Calculated properties

Q: What does r²SCAN give for InRuO₄ (P2₁/c, no. 14)?
A: The mean atomic volume is 11.6 Å^3/atom.